Computed values

When a substitutional calcium atom in carbon (space group Fd3̄m) (charge +2, 2 unpaired electrons) is calculated with r²SCAN (remark: rough, as its spin state depends on the k-points), the on-site spring constant k_min of calcium in the most compliant direction is 20.3 eV/Å², the on-site force constant of Ca along the intermediate principal axis is 20.4 eV/Å² and the on-site spring constant k_max of calcium in the direction of greatest stiffness is 23.6 eV/Å².